{"formula": "beta-silicon nitride", "case": "defect pair of magnesium substituting for silicon and hafnium substituting for silicon", "xc": "DFT-HSE06", "remark": "the host may rearrange around Hf_Si–Mg_Si(+1)", "trap level E_t − E_v (+/0) [eV]": 0.21, "trap depth E_c − E_t (+/0) [eV]": 5.57}
{"formula": "ordered Mg0.875Cd0.0625Zn0.0625O", "sg": "P4/mmm", "case": "neutral cadmium vacancy, Cd-rich conditions", "xc": "DFT-r2SCAN", "formation energy [eV]": 2.88}